DFT results

* monoclinic MgHgPbSnTe$_4$ (P2/m): r2SCAN meta-GGA calculated density 7.196 g/cm³, mean nearest-neighbor separation 3.075 angstrom, a 7.669 angstrom, cell length b 4.408 angstrom, cell parameter along the c axis 7.717 angstrom, conventional unit cell angle β 110.2 °
* tetragonal Ca$_2$CoPtN (P4/mmm): HSEsol (remark: without LO-TO splitting) highest phonon wavenumber at q = 0 (without LO–TO splitting) 926 cm-1
* hexagonal niobium disulfide (NbS$_2$) (P6$_3$/mmc): optB88-vdW (remark: doubtful: it includes the strain energy of another functional's geometry) E$_f$ -1.30 eV/atom; vs experiment: NbS2 (phase not stated): formation enthalpy = -356 kJ/mol (298.15 K)
* trigonal Na$_2$Ta$_2$Se$_3$S (P3m1), -1% equibiaxial strain in (0001): GLLB-SC (remark: doubtful) hole effective mass (harmonic mean over directions) 0.486 m0